Simulation summary

formula	symmetry	system	functional	remark	result
monoclinic zirconium dioxide	P21/c	osmium dopant on a zirconium site, net spin 2 μB at charge +2 and 3 μB at charge +1	DD-r²SCAN	a lower electronic state was found; such values missed their lab check	vertical emission energy for radiative electron capture at charge state +2 2.60 eV; vertical absorption energy for exciting an electron from the defect at charge +1 to the conduction band 5.64 eV
diamond-cubic germanium	-	interstitial carbon atom, net spin 1 μB at charge +1 and 0 μB at charge 0	DD-r²SCAN	the spin is unsure; such values missed their lab check	vertical emission energy for radiative electron capture at charge state +1 0.29 eV; vertical absorption energy for exciting an electron from the defect at charge 0 to the conduction band 0.66 eV; E_abs for hole photoemission to the valence band from q = +1 (vertical) 0.42 eV
4H-silicon carbide	-	selenium dopant on a carbon site, on the hexagonal site of C, net spin 1 μB at charge +1 and 0 μB at charge 0	HISS	such values missed their lab check	vertical emission energy for radiative electron capture at charge state +1 0.07 eV; vertical absorption energy for exciting an electron from the defect at charge 0 to the conduction band 1.17 eV; vertical optical emission energy, defect to valence band, charge 0 before capture 2.51 eV; E_abs for hole photoemission to the valence band from q = +1 (vertical) 3.61 eV
β-Si3N4	P63/m	interstitial Ag, net spin 1 μB at charge 0 and 0 μB at charge -1	r2SCAN	such energies were too low in their lab check	vertical emission energy for radiative electron capture at charge state 0 0.24 eV; vertical absorption energy for exciting an electron from the defect at charge -1 to the conduction band 1.94 eV; vertical optical emission energy, defect to valence band, charge -1 before capture 3.05 eV; E_abs for hole photoemission to the valence band from q = 0 (vertical) 4.75 eV
monoclinic hafnia	P21/c	rhenium dopant on a hafnium site, net spin 3 μB at charge 0 and 2 μB at charge -1	HISS	such values missed their lab check	vertical emission energy for radiative electron capture at charge state 0 0.42 eV; vertical absorption energy for exciting an electron from the defect at charge -1 to the conduction band 2.25 eV
IGZO	P2/m	interstitial nitrogen atom, with its cations ordered, net spin 2 μB at charge +1 and 1 μB at charge 0, in a metastable form at charge +1	HISS	one charge is never the lowest (negative U); such values missed their lab check	vertical emission energy for radiative electron capture at charge state +1 0.07 eV; vertical absorption energy for exciting an electron from the defect at charge 0 to the conduction band 3.13 eV; vertical optical emission energy, defect to valence band, charge 0 before capture 0.91 eV; E_abs for hole photoemission to the valence band from q = +1 (vertical) 3.98 eV
diamond cubic silicon	-	arsenic substitutional adjacent to an interstitial carbon atom, net spin 1 μB at charge 0 and 0 μB at charge -1	r2SCAN	it has rearranged away from the named sites; such energies were too low in their lab check	vertical emission energy for radiative electron capture at charge state 0 0.12 eV; vertical absorption energy for exciting an electron from the defect at charge -1 to the conduction band 0.28 eV; vertical optical emission energy, defect to valence band, charge -1 before capture 0.50 eV; E_abs for hole photoemission to the valence band from q = 0 (vertical) 0.65 eV
low quartz (silica)	-	beryllium dopant on a silicon site, net spin 1 μB at charge +1 and 0 μB at charge 0	HISS	the same atoms are lower as another defect; the spin is unsure; such values missed their lab check	vertical emission energy for radiative electron capture at charge state +1 6.07 eV; E_abs for hole photoemission to the valence band from q = +1 (vertical) 2.90 eV
zinc-blende Si0.5Ge0.5	F-43m	niobium dopant on a silicon site, an ordered alloy, net spin 1 μB at charge 0 and 2 μB at charge -1	r2SCAN	such energies were too low in their lab check	vertical emission energy for radiative electron capture at charge state 0 0.50 eV; vertical absorption energy for exciting an electron from the defect at charge -1 to the conduction band 0.55 eV; vertical optical emission energy, defect to valence band, charge -1 before capture 0.22 eV; E_abs for hole photoemission to the valence band from q = 0 (vertical) 0.28 eV
A-lanthana	-	lanthanum vacancy, net spin 1 μB at charge 0 and 0 μB at charge -1, in a metastable form at charge -1	HISS	the same atoms are lower as another defect; the host also self-traps holes; such values missed their lab check	vertical optical emission energy, defect to valence band, charge -1 before capture 0.08 eV; E_abs for hole photoemission to the valence band from q = 0 (vertical) 3.24 eV
wurtzite GaN	P63mc	Si on Ga's site next to a vacancy of N, net spin 1 μB at charge +3 and 0 μB at charge +2, in a metastable form at charge +3	DD-r²SCAN	one charge is never the lowest (negative U); the pair isn't bound at some charges; such values missed their lab check	vertical emission energy for radiative electron capture at charge state +3 2.36 eV; E_abs for hole photoemission to the valence band from q = +3 (vertical) 1.33 eV
β-gallium(III) oxide	-	arsenic dopant on an oxygen site, on the O site with 3 Ga neighbours at a mean 1.87 Å, net spin 1 μB at charge +2 and 0 μB at charge +1, in a metastable form at charge +2	r2SCAN	one charge is never the lowest (negative U); such energies were too low in their lab check	vertical emission energy for radiative electron capture at charge state +2 1.48 eV